DFT results

According to HSE06, Ba2BiSbO6 [R-3] has a ΔE_mix vs. R-3 BaBiO3 and R-3 BaSbO3 of -140.9 meV atom⁻¹.